MgCd$_3$Se$_3$Te (Pmm2, no. 25) by N12 -> density of states within about 0.2 eV of the Fermi level 0.185 states/eV per atom
NbSn$_3$S$_3$Se$_5$ (P3m1, no. 156), under an applied pressure of 1 GPa by r2SCAN+D3(BJ) -> density of states within about 0.4 eV of the Fermi level 0.364 states/eV per atom